First-principles data

According to DFT-r2SCAN, cubic AuTiZn₂ [No. 216] has a wavelength at the reflectance minimum of 430 nm and a reflectance at the local minimum of the reflection spectrum of 35 %.